Calculated properties

| formula | space group | system | method | remark | result |
|---|---|---|---|---|---|
| WAg2Se4 | - | Nb_W center in a sheet, 1 of 4 replaced | N12-SX | doubtful | total magnetic moment per cell 1 μB |
| Pd2AsTe | P21/c | - | MS-PBEl | - | electronic density of states near the Fermi level (within about 0.4 eV) 0.464 states/eV per atom |
| KBaHgSb | F-43m | (110) surface, 5.8 Å film | N12-SX | - | theoretical smallest direct gap 1.593 eV |
| Ni7Ca3B2 | C2/m | Fe_Ni center (12-fold site), 1 of 21 replaced | r2SCAN | - | substitution energy 1.01 eV |